CuInAlTe₄ (space group P1) by r2SCAN+rVV10 → net magnetization 0.0 Bohr magnetons per atom
SnV₂O₅ (space group C2/c) by r2SCAN+U → net magnetization 0.5 Bohr magnetons per atom
GeSiN2S (space group C2) by r2SCAN+rVV10 → net magnetization 0.0 Bohr magnetons per atom
Ni₃Mo₂N₄ (space group R-3m) by r2SCAN (remark: the magnetic order is undecided) → net magnetization 0.1 Bohr magnetons per atom
MnCoAl₂ (space group P4/mmm) by r2SCAN → net magnetization 0.5 Bohr magnetons per atom
BaS₂ (space group I4/mmm) by r2SCAN → net magnetization 0.0 Bohr magnetons per atom
ScSi₂O₆ (space group P2₁/m) by r2SCAN (remark: the magnetic order is undecided) → net magnetization 0.1 Bohr magnetons per atom
CuTaF₆ (space group I4/m) by r2SCAN → net magnetization 0.0 Bohr magnetons per atom
LiCa₂CuSeS₂ (space group R3m) by r2SCAN → net magnetization 0.0 Bohr magnetons per atom
NdPd₃H₄ (space group Cmm2) by r2SCAN+rVV10 (remark: 4f moments left out) → net magnetization 0.0 Bohr magnetons per atom
Co₂Ni₃In (space group P2₁/m) by r2SCAN → net magnetization 0.8 Bohr magnetons per atom
Ta₃Fe₂Si (space group Fd-3m) by r2SCAN → net magnetization 0.0 Bohr magnetons per atom
NaGa₃Si₂N₆ (space group P31m) by r2SCAN → net magnetization 0.0 Bohr magnetons per atom
MgRu₂O₈ (space group P1) by r2SCAN+rVV10 → net magnetization 0.2 Bohr magnetons per atom
Ti₃Ni₈Zn₅ (space group Pm-3m) by PBEsol → net magnetization 0.0 Bohr magnetons per atom
Ru2VO6 (space group P-421m) by r2SCAN+U (remark: the magnetic order is undecided) → net magnetization 0.1 Bohr magnetons per atom
CsCr₃H₁₀ (space group C2/m) by r2SCAN → net magnetization 0.0 Bohr magnetons per atom
SnSi₃ (space group P6₃/mmc) by r2SCAN → net magnetization 0.0 Bohr magnetons per atom
CuTiTaO5 (space group C2/m) by r2SCAN → net magnetization 0.0 Bohr magnetons per atom
Mn₂Pd₃S₆ (space group R-3m) by r2SCAN → net magnetization 0.7 Bohr magnetons per atom
Sc2PtGe (space group P21/m) by r2SCAN → net magnetization 0.0 Bohr magnetons per atom
Cu₂TiO₅ (space group C2) by r2SCAN (remark: the magnetic order is undecided) → net magnetization 0.1 Bohr magnetons per atom
chalcopyrite ZnSiAs2 (space group I-42d) by r2SCAN → net magnetization 0.0 Bohr magnetons per atom
ZrAlSb (space group P4/nmm) by r2SCAN+rVV10 → net magnetization 0.0 Bohr magnetons per atom